Crystal; Space group; Method; Remark; net magnetic moment μ [Bohr magnetons per atom]; experiment
Ta36Si17C18Sb; P-6m2, #187; DFT-r2SCAN; -; 0.00; -
Cd16PbGe15As32; P-4, #81; HSEsol; -; 0.00; -
Nb4S; P4/nmm; r2SCAN+D4; -; 0.00; -
BiFeO3 (bismuth iron oxide); Pcca, #54; r2SCAN+U; -; 0.00; BiFeO3 (perovskite): saturation moment per atom = 0.01 μB (in a saturating field, 5 K, weak ferromagnetism of canted antiferromagnet, epitaxial film, SQUID magnetometry)
Cd2TeSe; I-42d; r2SCAN+rVV10; -; 0.00; -
Zr2Ge2PS; P4mm, #99; DFT-r2SCAN; -; 0.00; -
In2Nb6P3S6; P-62m, #189; DFT-r2SCAN; -; 0.00; -
Tm6Ni16Zn7; Fm-3m; DFT-r2SCAN; 4f moments left out; 0.00; -
Hf3CN2; Immm, #71; DFT-r2SCAN; -; 0.00; -
BaIr2In9; P6/mmm, #191; DFT-r2SCAN; -; 0.00; -
Cu2Cd2Zn5GeS10; C2, #5; r2SCAN+rVV10; -; 0.00; -
Pd13Ge2; P-1; DFT-r2SCAN; -; 0.00; -